Simulation summary

We ran DFT-PBEsol on Mn diffusion along the (10-11)[1-210] symmetric tilt grain boundary in hcp Ru (remark: the same calculation in r2SCAN missed its lab check) and found that its energy difference between substitutional Mn and the most stable state of Mn there is 0.00 eV, its energy of the Mn–vacancy complex on Ru sites above the most stable Mn configuration there is 2.11 eV and its relative energy of the Mn interstitial or interstitialcy, referenced to the most stable Mn state there is 3.97 eV.